Computed values

Calculations on substitutional Cu on the Au site at the maximum of the generalized stacking fault energy (GSFE) curve for 1/6[11-2] slip on the (111) plane in Au (space group Fm-3m, No. 225) with PBEsol on r2SCAN geometries (remark: not checked against measurements) yield a ΔE_seg (site adjacent to the fault plane, nearest position, negative = segregation favored) of 0.051 eV and a ΔE_seg (most favorable site near the fault, negative = segregation favored) of 0.000 eV.
With HSE06 on r2SCAN geometries, we obtain for an O atom (bonded to 3 In at 2.03 to 2.14 Å) in amorphous oxide with a metal composition of In:Ga:Zn = 3:1:2 (defect-free, quenched sample 6) (remark: such values missed their lab check; a learned potential made the glass) a ¹⁷O quadrupolar coupling constant C_Q of 5.33 MHz.